First-principles data

Task: estimate the r²SCAN result for a neutral vacancy on the Sb sublattice (V_Sb) (site 2 of 3) in In7As2Sb5 (space group C2/m) (42-site supercell).
Answer: DOS near EF (about ±0.4 eV) 0.480 states/eV per atom

Q: What does r2SCAN+SOC give for Sn at the Ga position (Sn_Ga) in ordered SrGa0.5Al3.5 (space group P-4m2) (1 in every 4 substituted)?
A: The DOS near EF (about ±0.4 eV) is 0.240 states/eV per atom.

Q: What does GGA-PBEsol give for a neutral vacancy on the vanadium sublattice (v_V) (8-fold site) in V3Au2 (space group I4/mmm) (25-site supercell)?
A: The DOS near EF (about ±0.4 eV) is 0.868 states/eV per atom.

Task: estimate the DFT-LDA result for Ge2TeSe4S2 (space group Cm).
Answer: DOS near EF (about ±0.4 eV) 0.168 states/eV per atom

Q: What does r2SCAN+rVV10+SOC give for a neutral Ag antisite on the Sn site (Ag_Sn) (next to 12 Cu) in AgCu8Sn3 (space group C2) (48-site supercell)?
A: The DOS near EF (about ±0.4 eV) is 0.261 states/eV per atom.

Task: estimate the mTASK result for Y5Ge3O (space group P63/mcm).
Answer: DOS near EF (about ±0.4 eV) 0.328 states/eV per atom

Task: estimate the OFR2 result for a neutral Mn antisite on the As site (Mn_As) (next to 6 Ti) in MnTi3C2As2 (space group P3m1) (32-site supercell).
Answer: DOS near EF (about ±0.4 eV) 0.488 states/eV per atom, spin polarization near the Fermi level -7.01 %, total spin moment per cell 11.16 μB and maximum spin magnetic moment on a single atom 3.721 μB

Q: What does GGA-PBEsol give for Co at the Si position (Co_Si) in HfWSi (space group Pnma) (1 in every 8 substituted)?
A: The DOS near EF (about ±0.4 eV) is 0.479 states/eV per atom.